First-principles data

At the r2SCAN level, α-pentatantalum trisilicide shows a n(Ta 5d) per atom summed over filled states of 4.2, an occupied Ta 5d band center relative to the Fermi level of -2.58 eV, a n(Si 3p) per atom summed over filled states of 2.9 and an occupied Si 3p band center relative to the Fermi level of -4.02 eV.
At the r²SCAN+U shifted to the HSE06 gap level, Ta2FeSr3O9 in C2/m shows a long-wavelength refractive index of 2.10, an ε_inf of 4.39, an optical constant n at 589 nm of 2.19, a double refraction at long wavelengths of 0.033, a birefringence (λ = 589 nm) of 0.067 and a direct optical absorption onset E_onset at 1 μm⁻¹ of 2.47 eV.
According to r2SCAN, PdTl2F5 in P4/mmm has a Pd spin moment magnitude (with SOC) of 0.39 μ_B.
At the r2SCAN level, FeIr5 in P4/mmm shows a first-neighbor distance r(Fe–Ir) of 2.62 angstrom and an Ir–Ir nearest-neighbor distance of 2.72 angstrom.
According to r2SCAN, RuV2N in R3m has an average Bader charge of V of 1.26 e, an average Bader charge of Ru of -0.82 e and an average Bader charge of N of -1.71 e.
At the r2SCAN level, BaZnGaF7 in P21/c shows an average Bader charge of Ba of 1.77 e, an average Bader charge of Zn of 1.53 e, an average Bader charge of Ga of 2.19 e and an average Bader charge of F of -0.78 e.
According to r2SCAN, InAu6Cr in P4/mmm has a ΔHf of -0.09 eV atom⁻¹.
According to r²SCAN+rVV10, C12H12Br2CuN2 in C2/c has a first-neighbor distance r(H–C) of 1.08 angstrom, a first-neighbor distance r(N–C) of 1.33 angstrom, a C–C nearest-neighbor distance of 1.38 angstrom, a first-neighbor distance r(N–Cu) of 2.02 angstrom and a first-neighbor distance r(Cu–Br) of 2.43 angstrom.
According to r2SCAN, Sn2Ni9Fe in P4/mmm has a magnetization M of 0.51 μB per atom.
According to r²SCAN+rVV10, NpRbCsCl6 in P-31c has a Np spin moment magnitude (with SOC) of 2.71 μ_B and a spin contribution to the total magnetic moment with SOC of 2.87 μB per formula unit.
According to r2SCAN, ErKCs2F6 in I4/m has a first-neighbor distance r(Er–F) of 2.14 angstrom, a first-neighbor distance r(K–F) of 2.57 angstrom and a first-neighbor distance r(Cs–F) of 3.14 angstrom.
According to r2SCAN, BaSrGe in Pnma has a G of 16.2 GPa, a Young's modulus of 40.9 GPa, a Poisson's ratio (μ) of 0.26, a mass density of 4.51 g cm⁻³, a B of 28.2 GPa and an A^U of 0.19.
At the r2SCAN level, IrY4Ge3 in Pmm2 shows a first-neighbor distance r(Ir–Ge) of 2.63 angstrom, a Ge–Ge nearest-neighbor distance of 2.65 angstrom, a first-neighbor distance r(Y–Ir) of 2.95 angstrom and a first-neighbor distance r(Y–Ge) of 2.96 angstrom.
At the HSE06 level, HgBaGeS4 in Ama2 shows a computed lowest direct bandgap of 2.99 eV, a computed fundamental gap including spin–orbit effects of 2.97 eV and a computed minimum direct band gap with spin-orbit coupling of 2.97 eV.
According to r²SCAN+U shifted to the HSE06 gap, FeV2O4 in C2/c has a computed absorption edge offset above Eg of 0.12 eV, a direct optical absorption onset E_onset at 10 μm⁻¹ of 2.57 eV, a direct absorption coefficient at 589 nm of 0.00 per μm and an ideal solar cell efficiency for a 0.5 μm thick absorber with direct absorption only of 14.9 %.
At the r2SCAN level, AgPd2Ge4 in R-3m shows an electronic density of states at the Fermi level N(EF) of 0.39 per eV per atom.
At the r2SCAN level, Zr2Sn3 in C2/m shows an electronic density of states at the Fermi level N(EF) of 0.38 per eV per atom.
At the r²SCAN+rVV10 level, C13H9ClN2O4 in P-1 shows an average Bader charge of C of 0.46 e, an average Bader charge of H of 0.21 e, an average Bader charge of O of -1.23 e, an average Bader charge of N of -1.36 e and an average Bader charge of Cl of -0.23 e.
According to r²SCAN+rVV10, Cm(H2PO2)3·H2O in P-1 has a n(P 3p) per atom summed over filled states of 1.9, an occupied P 3p band centre relative to the VBM of -5.56 eV, a n(O 2p) per atom summed over filled states of 5.0 and an occupied O 2p band centre relative to the VBM of -3.09 eV.
At the r2SCAN level, IrPS in Pca2_1 shows a C44 of 110 GPa, a C55 of 110 GPa and a C66 of 111 GPa.
At the r²SCAN+U level, Cs6NpO6 in R-3 shows a ΔHf of -2.06 eV atom⁻¹.
According to r2SCAN, Sr2Cu4Ga3Ge in P-4m2 has a CIE 1976 lightness of 86, a CIELAB red-green coordinate a* of 1, a yellowness (b*) of 8 and a CIELAB chroma C* of 8.
At the r²SCAN+U+rVV10 level, CrGaIn2Cl6 in R-3 shows a hole effective mass in the ab plane of 2.8 m_e and a hole eff. mass (c direction) of 1.2 m_e.
At the r2SCAN level, Al3Rh2Mn in P4/mmm shows a first-neighbor distance r(Rh–Al) of 2.57 angstrom and a first-neighbor distance r(Mn–Al) of 2.63 angstrom.
At the r2SCAN level, Cu4Al3 in R-3 shows an electronic density of states at the Fermi level N(EF) of 0.15 per eV per atom.
According to r2SCAN, InCuScY in F-43m has an unscreened plasma frequency of 3.07 eV, an rms electron group velocity at EF of 3.60 ×10⁵ m/s and a resistivity–mean free path product (ρλ) of 19.6 ×10⁻¹⁶ Ω m².
At the r2SCAN level, BiPbF7 in P2_1 shows a formation energy relative to the convex hull of 0.0 meV atom⁻¹, a crystal binding energy relative to isolated atoms of 3.57 eV atom⁻¹, a mass density of 6.16 g cm⁻³ and a formation energy per atom including spin-orbit coupling of -2.214 eV atom⁻¹.
At the r²SCAN+rVV10 shifted to the HSE06 gap level, MnScInSe3 in Cmcm shows a long-wavelength refractive index of 3.05, an ε_inf of 9.30, an optical constant n at 589 nm of 3.77, a double refraction at long wavelengths of 0.018, a birefringence (λ = 589 nm) of 0.186 and a direct optical absorption onset E_onset at 1 μm⁻¹ of 2.00 eV.
According to r2SCAN, DyLi3Sb2 in P-3m1 has a n(Dy 5d) per atom summed over filled states of 2.0, a n(Sb 5s) per atom summed over filled states of 1.6, an occupied Sb 5s band center relative to the Fermi level of -9.51 eV, a n(Sb 5p) per atom summed over filled states of 4.4 and an occupied Sb 5p band center relative to the Fermi level of -2.64 eV.
At the r2SCAN level, Sn2Sr3 in P4_32_12 shows a n(Sn 5s) per atom summed over filled states of 1.7, an occupied Sn 5s band centre relative to the VBM of -6.70 eV, a n(Sn 5p) per atom summed over filled states of 4.0 and an occupied Sn 5p band centre relative to the VBM of -1.33 eV.
At the r²SCAN+U level, Co3Mn3Ti2O16 in Cm shows a C46 of 1.2 GPa.
According to r2SCAN, AgNa4TeO6 in C2/c has an average Bader charge of Na of 0.87 e, an average Bader charge of Ag of 0.89 e, an average Bader charge of Te of 3.31 e and an average Bader charge of O of -1.28 e.